{"compound": "Mg2Mn3O8", "space_group": "P4332", "method": "HSE06", "remark": "the magnetic order is undecided", "net magnetic moment [μB per atom]": 0.23}
{"compound": "Sr7LaMn8Se8O48", "space_group": "P1", "method": "r2SCAN+U", "computed band gap [eV]": 0.93}